Calculated properties

scandium tantalum oxide ScTaO₄ (P2₁/c, #14), N-on-O substitution (NO) (next to 1 Sc and 2 Ta), 1 in every 24 substituted | r2SCAN meta-GGA | total magnetic moment per cell: 1 μ_B | largest on-site spin moment: 0.539 μ_B
ZnSeO₃ (Pnma, #62), Bi-on-Zn substitution (BiZn), 1 in every 8 substituted | TASK | total magnetic moment per cell: 0.994 μ_B | largest on-site spin moment: 0.348 μ_B
yttrium scandium indium nitride Y₆ScInN₈ (P2/m, #10), C-on-N substitution (CN) (site 4 of 4), doped with 6.25% carbon | r2SCAN meta-GGA (remark: doubtful: the moment doesn't fit the electron count, so bands are partly filled on this k-mesh) | total magnetic moment per cell: 0.863 μ_B | largest on-site spin moment: 0.262 μ_B
HfGe₂SiO₈ (Pm, #6), neutral Ge vacancy (VGe) (site 1 of 2), 48 atoms per supercell | r2SCAN+D3(BJ) | total magnetic moment per cell: 3.991 μ_B | largest on-site spin moment: 0.705 μ_B
2H-ScCuO₂ (P6₃/mmc, #194), Ce-on-Sc substitution (CeSc), 1 in every 8 substituted | PBEsol+SOC | total magnetic moment per cell: 0.954 μ_B | largest on-site spin moment: 0.697 μ_B | magnitude of the largest atomic orbital magnetic moment: 0.378 μ_B
NaLiPo (P4/nmm, #129), Sb-on-Po substitution (SbPo), 1 in every 8 substituted | HSE06 hybrid DFT (remark: doubtful) | total magnetic moment per cell: 1 μ_B | largest on-site spin moment: 0.356 μ_B
scandium indium gallium nitride Sc₃In₃Ga₂N₈ (C2/m, #12), C-on-N substitution (CN) (site 5 of 5), 1 in every 24 substituted | DFT (PBEsol) | total magnetic moment per cell: 1 μ_B | largest on-site spin moment: 0.377 μ_B
GaAl₆P₄As₃ (R3m, #160), neutral Ga-on-P antisite (GaP) (site 4 of 4), 42 atoms per supercell | DFT-LDA (remark: doubtful: the moment doesn't fit the electron count, so bands are partly filled on this k-mesh) | total magnetic moment per cell: 1.749 μ_B | largest on-site spin moment: 0.573 μ_B